First-principles data

Compound	Space group	Functional	Remark	Result
SrErCuFeO5	P4mm, no. 99	r2SCAN+U	4f moments left out	largest site-resolved magnetic moment 3.72 μ_B; saturation magnetization 0.00 T; energetic preference for ferromagnetism over the lowest-lying alternative ordering -128 meV per magnetic atom
CuRuO3	P-1, no. 2	DFT-r2SCAN	-	largest site-resolved magnetic moment 0.64 μ_B; saturation magnetization 0.00 T; Fermi-level spin polarization magnitude 0.00 %; energetic preference for ferromagnetism over the lowest-lying alternative ordering -41 meV per magnetic atom
silver gallium disulfide	R-3m, no. 166	DFT-PBEsol	-	net magnetization 0.0 μB per atom
Ti2SiN4	R-3, no. 148	DFT-r2SCAN	-	net magnetization 0.0 μB per atom
NbNi3P3	Pmmn	r2SCAN+rVV10	-	E_form -0.6 eV/atom
Ba2SmMgN3	C2/m	r2SCAN+rVV10	-	calculated density 5.56 g/cm3; E_compound − E_competing phases 72 meV per atom
WSi	P-6m2, no. 187	DFT-r2SCAN	-	shear modulus G 122 GPa; Young modulus 311 GPa
CoGaSn2Sb3	Cm	r2SCAN+rVV10	-	E_form 0.0 eV/atom